Simulation summary

## TaRh<sub>2</sub>Al, (110) film, t ≈ 10 Å, outermost Al atoms replaced with Ga
DFT-r2SCAN results
density of electronic states g(E) within roughly 0.2 eV on either side of the Fermi level: 0.673 states/eV per atom

## Mg<sub>7</sub>NiO<sub>8</sub> in P4/mmm, No. 123, neutral missing Mg atom (site 1 of 4), supercell of 32 atoms
DFT-PBEsol results
density of electronic states g(E) within roughly 0.4 eV on either side of the Fermi level: 0.369 states/eV per atom
total spin moment m<sub>s</sub> of the cell: 0.078 μ_B
maximum site-projected spin moment: 0.038 μ_B

## wurtzite-derived Mg<sub>2</sub>SbN<sub>3</sub> in Cmc2<sub>1</sub>, No. 36, (110) face, 5.1 Å thick film
PBEsol+D3(BJ) results
E<sub>vac</sub> − E<sub>CBM</sub>: 4.08 eV

## BaNb<sub>2</sub>O<sub>6</sub> in Pbam, No. 55, Re atom occupying a Nb lattice site, 1 in every 8 substituted
DFT-PBEsol results
remark: doubtful
substitutional energy: 4.94 eV

## SrCu<sub>2</sub>GeS<sub>4</sub> in P3<sub>2</sub>21, No. 154, neutral missing S atom (site 1 of 2), 24 atoms per supercell, pure elements as reference
DFT-PBEsol results
formation enthalpy: 2.01 eV

## Ag<sub>8</sub>As in I4/mmm, No. 139, (100) face, 13.0 Å thick film
DFT-PBEsol results
surface energy: 1.14 J m-2

## Pd<sub>3</sub>AuBi<sub>2</sub>Sb<sub>6</sub> in R-3, No. 148
DFT-PBEsol results
density of electronic states g(E) within roughly 0.4 eV on either side of the Fermi level: 0.390 states/eV per atom
G<sub>H</sub>: 30.02 GPa
Hill Young's modulus E<sub>H</sub>: 81.34 GPa
elastic modulus C<sub>11</sub>: 131.6 GPa
elastic modulus C<sub>12</sub>: 71.34 GPa
elastic modulus C<sub>13</sub>: 78.60 GPa

## Bi<sub>4</sub>Se<sub>3</sub>O<sub>4</sub> in Amm2, No. 38, Sn atom occupying a Bi lattice site (site 1 of 3), 8.33% Sn doping
DFT-PBEsol results
calculated widest DOS gap near the Fermi level E<sub>F</sub>: 0.622 eV
calculated E<sub>LUMO</sub> − E<sub>HOMO</sub>: 0.000 eV

## Hf3Ge2 in P4/mbm, (101) surface, 9.7 Å film
DFT-r2SCAN results
surface energy: 2.27 J m-2

## LaUAs<sub>2</sub> in P4/mmm, No. 123
DFT-PBEsol results
density: 8.559 g/cc
avg. NN distance r<sub>NN</sub>: 2.942 Å
average distance from U to its 6 nearest neighbors: 2.945 Å
average distance from La to its 6 nearest neighbors: 2.945 Å

## TaV2Mn3 in P4/mmm, neutral Ta-on-V antisite, 24-atom cell, from the pure elements
AM05 results
remark: doubtful: it includes the strain energy of another functional's geometry
formation enthalpy: 0.09 eV

## EuH<sub>2</sub> in Pnma, No. 62, (001) face, 6.9 Å thick film
DFT-PBEsol results
surface energy: 0.85 J m-2

## Co<sub>5</sub>Pt<sub>2</sub> in C2/m, No. 12, (001) face, 17.1 Å thick film
DFT-r2SCAN results
density of electronic states g(E) within roughly 0.2 eV on either side of the Fermi level: 0.795 states/eV per atom
electron spin polarization in an energy window around E<sub>F</sub>: -70.09 %
maximum site-projected spin moment: 2.188 μ_B

## Ta2Nb5MoAsP7 in P1, far pair
DFT-HSE06 results
remark: doubtful: it includes the strain energy of another functional's geometry
E<sub>int</sub> of the pair (< 0 for attraction): -0.059 eV

## In3Ga5P7As in Cm, Ge substituting for Ga (site 2 of 5), 1 in 10
DFT-HSE06 results
remark: doubtful
calculated widest DOS gap near the Fermi level E<sub>F</sub>: 0.556 eV
total spin moment m<sub>s</sub> of the cell: 0.500 μ_B
maximum site-projected spin moment: 0.082 μ_B

## Sr<sub>2</sub>GeO<sub>4</sub> in P2<sub>1</sub>/c, No. 14
DFT-PBEsol results
V/N: 14.7 A^3/atom

## SiSSe in C2/m, No. 12, Ga atom occupying a Si lattice site, 1 in every 12 substituted
r2SCAN+D3(BJ) results
cell length a: 11.42 Å
b: 5.707 Å
c-axis length: 5.518 Å
mean dopant-site bond length (CN = 4): 2.339 Å
per-atom volume change ΔV/V<sub>0</sub>: -0.426 %

## Au<sub>4</sub>Cu<sub>3</sub>Zn in C2/m, No. 12
DFT-HSE06 results
density of electronic states g(E) within roughly 0.4 eV on either side of the Fermi level: 0.240 states/eV per atom

## Pt4Ag in C2/m
DFT-r2SCAN results
cell length a: 4.799 Å
b: 2.766 Å
c-axis length: 11.84 Å
density: 18.94 g/cc
avg. NN distance r<sub>NN</sub>: 2.766 Å
average distance from Ag to its 12 nearest neighbors: 2.820 Å

## Ca<sub>5</sub>Ge<sub>3</sub>H in I4/mcm, No. 140
SOGGA11 results
density of electronic states g(E) within roughly 0.4 eV on either side of the Fermi level: 0.493 states/eV per atom

## CaLaPd<sub>4</sub>Ga<sub>2</sub>, (11-20) film, t ≈ 9 Å, outermost Ca atoms replaced with Ba
DFT-PBEsol results
avg. NN distance r<sub>NN</sub>: 2.648 Å
geometric thickness (center to center of the outermost atoms): 7.665 Å
distance from a substituted site to the nearest host atom in the film: 3.172 Å

## Nb<sub>2</sub>WMo<sub>2</sub>S<sub>10</sub> in Cm, No. 8
HSEsol results
density of electronic states g(E) within roughly 0.4 eV on either side of the Fermi level: 0.245 states/eV per atom

## CaLaFe<sub>2</sub>O<sub>6</sub> in R32, No. 155, neutral missing Fe atom, supercell of 40 atoms
HSEsol results
total spin moment m<sub>s</sub> of the cell: 28 μ_B
maximum site-projected spin moment: 3.930 μ_B

## orthorhombic perovskite KNbO<sub>3</sub>
DFT-PBEsol results
calculated widest DOS gap near the Fermi level E<sub>F</sub>: 1.959 eV
calculated E<sub>LUMO</sub> − E<sub>HOMO</sub>: 1.959 eV

## MgGa2Te4 in I-42m, (101) surface, 16.1 Å film
DFT-r2SCAN results
E<sub>vac</sub> − E<sub>CBM</sub>: 4.30 eV

## NpCu<sub>2</sub>Ge<sub>2</sub> in I4/mmm, No. 139, (100) face, 4.0 Å thick film
DFT-PBEsol results
electron work function: 4.23 eV

## Cs<sub>2</sub>SrCdCl<sub>6</sub> in Fm-3m, No. 225, neutral antisite Cd on the Sr sublattice, 40 atoms per supercell, pure elements as reference
MACE-MPA-0 (machine-learned potential) results
formation enthalpy: 4.18 eV

## BiSbSeTe2 in R-3m
MACE-MPA-0+D3(BJ) (machine-learned potential) results
formation energy: -0.27 eV atom⁻¹

## TaMo<sub>3</sub> in Fm-3m, No. 225, (110) face, 6.7 Å thick film
DFT-PBEsol results
surface energy: 3.23 J m-2

## Ag<sub>3</sub>Cu in R-3m, No. 166
DFT-PBEsol results
elastic Debye temperature θ<sub>D</sub>: 255.6 K

## HfNiAl in P-62m, Ag substituting for Ni (6-fold site), 1 in 9
DFT-r2SCAN results
density of electronic states g(E) within roughly 0.4 eV on either side of the Fermi level: 0.416 states/eV per atom

## TiNiSnS<sub>3</sub> in P2<sub>1</sub>/m, No. 11
r2SCAN+rVV10 results
V/N: 18.5 A^3/atom